Computed values

r²SCAN gives vacancy-assisted Ru migration in hexagonal Ta2AlC in P6_3/mmc, hexagonal (on Al's site, paired with a vacancy of Al) a μ(Ru) at the transition state of 0.0 μ_B, a defect relaxation volume in the saddle-point configuration of 0.1 Å^3, a minimum Ru-Al distance at the transition state of 2.52 angstrom and a minimum Ru-Ta distance at the transition state of 2.53 angstrom.
rev-vdW-DF2 predicts that COS on bare NiSi(010), Miller indices referred to the Pnma cell with b as the short axis (coverage 0.89 per nm², intact) (remark: not checked against measurements; the thin slab distorts; the surface is metastable, as it has a lower form) has an adsorption energy E_ads (negative = exothermic) of -1.63 eV.
RPBE//r²SCAN+rVV10 predicts that the etch step *ReF3 + *F → ReF4(g) (the Re is an adatom, and takes F from the terrace) on Re(0001) + 1.0 F nm⁻² (terrace) (1.05 nm² cell) (remark: not checked against measurements; a higher saddle may lie on the way) has an activation energy barrier of 0.72 eV and a reverse barrier from the adsorbed products of 0.33 eV.
r²SCAN predicts that an O atom (bonded to 2 In and 1 Zn; to 3 In and 1 Zn without the defect; 3.61 Å from the defect) at interstitial H (charge +1; as a hydroxyl; nearest metals Zn at 2.4 Å, In at 2.7 Å, In at 2.7 Å, Zn at 2.8 Å and In at 2.9 Å) in amorphous In-Zn-O with In:Zn = 2:1 (remark: such values missed their lab check; a learned potential made the glass; includes a lasting rearrangement of the glass) has a ¹⁷O NMR quadrupolar coupling parameter C_Q of -2.62 MHz and a ηQ of 0.34.
HISS gives complex of one oxygen vacancy and 2 hydrogen atoms near the a-Al2O3/a-InGaZnO4 interface (1.6 Å into the amorphous InGaZnO4 from interface 2) (remark: one site in one model; one charge is only metastable; the glass itself may hold the carrier; the passivant doesn't stay bonded at the defect; the same calculation in HSE06 missed its lab check) a trap energy ET − EV for the +2/0 transition, with respect to the a-InGaZnO4 valence band of 3.94 eV.
r²SCAN + Kubo-Greenwood on PBEsol geometries gives H atoms dispersed at random in the lattice interstices of cubic nickel monoaluminide in Pm-3m, cubic (11.8 per 100 lattice sites, atoms at rest, averaged over directions) (remark: not checked against measurements) an electrical resistivity in the T → 0 limit of 15.7 μΩ-cm and a residual electrical resistivity normalized by defect concentration of 1.3 μΩ cm per % of sites.
ωB97M-V//ωB97X-D3(BJ) predicts that the gas-phase dissociative electron attachment e⁻ + SiMe3(iBu) → SiMe2(iBu) + CH3⁻ (remark: not checked against measurements) has a minimum energy thermochemically required for the reaction at 0 K of 3.95 eV.
HSE predicts that skutterudite NiSb3 (r2SCAN structure) has an average Fermi velocity of 6.17 ×10⁵ m/s.
r²SCAN predicts that an In atom (bonded to 6 O; 2.55 Å from the defect) at interstitial H (charge +1; as a hydroxyl; nearest metals In at 2.5 Å, In at 2.6 Å, Zn at 2.8 Å, In at 3.1 Å and Ga at 3.3 Å) in a-In–Ga–Zn–O with cation ratio In:Ga:Zn = 10:1:1 (remark: such values missed their lab check, which had only other elements; a learned potential made the glass) has a ¹¹⁵In quadrupolar coupling constant C_Q of 129 MHz and a ηQ of 0.68.
r²SCAN predicts that interstitial H near the interface in model 2 of a-SiO2 on a-InGaZnO4 (0.4 Å into the amorphous SiO2 from interface 2, bonded to 1 O at charge +1, bonded to 1 Zn at charge -1) (remark: one site in one model; one charge is only metastable; the H stays a proton, with its electrons on the stack's own atoms; its depth differs with its charge; the same calculation in HSE06 missed its lab check) has a trap energy ET − EV for the +1/0 transition, with respect to the a-InGaZnO4 valence band of 3.64 eV.
HISS predicts that interstitial H near the interface of amorphous Al2O3 on amorphous InGa3Zn2O8 (2.4 Å into the amorphous Al2O3 from interface 2, bonded to 1 O at charge +1, bonded to 2 Al at charge -1) (remark: one site in one model; a metastable level in HSE06; the same calculation in HSE06 missed its lab check) has a trap energy ET − EV for the 0/-1 transition, with respect to the a-InGa3Zn2O8 valence band of 2.87 eV.
r²SCAN ΔSCF on r²SCAN+rVV10 geometries gives an F atom (bonded to C; one of 4 alike) of intact adsorbed C2F4 on clean Cu(111) surface (coverage 1.14 per nm²) (remark: its lab check passed, but had no case like this) a F 1s core-level binding energy (CLBE, Fermi-level reference, aligned to one measured peak) of 685.54 eV.
scalar-relativistic r²SCAN predicts that an isolated neutral B–Mn atom pair (lowest electronic state found) has an energy of the highest occupied orbital at an internuclear distance of 0.1 Å of -5.13 eV, an energy of the highest occupied orbital at an internuclear distance of 0.125 Å of -5.19 eV, an energy of the highest occupied orbital at an internuclear distance of 0.15 Å of -5.26 eV, an energy of the highest occupied orbital at an internuclear distance of 0.2 Å of -5.34 eV, an energy of the highest occupied orbital at an internuclear distance of 0.25 Å of -5.42 eV and an energy of the highest occupied orbital at an internuclear distance of 0.3 Å of -4.45 eV.
scalar-relativistic PBE0 gives an isolated neutral Ni–Ru atom pair (lowest electronic state found, classical scattering by the repulsive part of the potential, by centre-of-mass energy) (remark: not checked against measurements) a diffusion cross section at 100 eV of 3.74 Å², a diffusion cross section at 300 eV of 2.41 Å², a diffusion cross section at 1000 eV of 1.38 Å² and a diffusion cross section at 3000 eV of 0.752 Å².
HISS predicts that missing O atom near the interface of amorphous HfO2 with amorphous InGaZn4O7 (6.6 Å into the amorphous InGaZn4O7 from interface 2, at a site bonded to 1 Ga + 1 In + 2 Zn, Fermi level at the VBM of amorphous InGaZn4O7, against O2 molecules) (remark: one site in one model; a lower structure may be missing; not checked against measurements) has a defect formation energy in charge state +2 of -2.05 eV.
rev-vdW-DF2 predicts that the reaction 7 Al(CH3CH(CH2)CH3)3(g) + Ti(CH3)2Cp2(g) → Al3Ti(s) + 2 Al(CH3CH(CH2)CH3)2(CH3)(g) + 2 AlCp(g) + 17 CH3C(CH2)CH3(g) + 17/2 H2(g) (remark: this method missed its lab check, putting depositions too far uphill) has a ΔE_elec of reaction of 13.51 eV, a Gibbs free energy of reaction at 200 °C and 1 bar partial pressure of each gas of -4.51 eV, a Gibbs free energy of reaction at 300 °C and 1 bar partial pressure of each gas of -7.71 eV and a Gibbs free energy of reaction at 400 °C and 1 bar partial pressure of each gas of -10.93 eV.